Calculated properties

[r2SCAN molecular dynamics] clean (110)-oriented tungsten surface, one impact of a neutral 25 eV Cl atom, normal incidence, impact parameters 0.87 Å to top-layer W and 0.84 Å to W at depth 2.1 Å, slab at 0 K, depth measured from the topmost host atom, positive inward (remark: one trajectory, not a mean): potential energy gain after 31.5 fs = 2.31 eV, potential energy gain after 38.7 fs = 2.11 eV, potential energy gain after 45.4 fs = -0.45 eV, potential energy gain after 51.7 fs = 1.10 eV, potential energy gain after 58.2 fs = 2.95 eV, potential energy gain after 64.8 fs = 3.81 eV
[r2SCAN molecular dynamics] initially bare Si(100), with buckled dimers (p(2×2)), then modified (added HF: 5.1 per nm²), recoil ejection of F from the surface, kick along the outward normal to the F atom, which has 1 F-Si bond to the surface and is outermost, 1.18 nm² cell at 0 K, one trajectory after a recoil of 7.753 eV: potential energy gain after 6.31 fs = 1.58 eV, potential energy gain after 13.71 fs = 3.29 eV, potential energy gain after 22.51 fs = 4.50 eV, potential energy gain after 33.01 fs = 5.41 eV, potential energy gain after 46.51 fs = 6.13 eV, potential energy gain after 61.51 fs = 6.36 eV
[r2SCAN molecular dynamics] clean (111)-oriented platinum surface, one impact of a neutral 6.8 eV Xe atom, incident at 30° from the normal, on a line that passes 0.41 Å from Pt at the top and 0.81 Å from Pt 2.3 Å below the top, slab at 0 K, depths below the host's highest atom, negative above it (remark: one trajectory, not a mean): potential energy gain after 1.3 fs = -0.06 eV, potential energy gain after 24 fs = -0.10 eV, potential energy gain after 44.4 fs = -0.09 eV, potential energy gain after 65 fs = 0.18 eV, potential energy gain after 86.5 fs = 1.85 eV, potential energy gain after 101.9 fs = 4.33 eV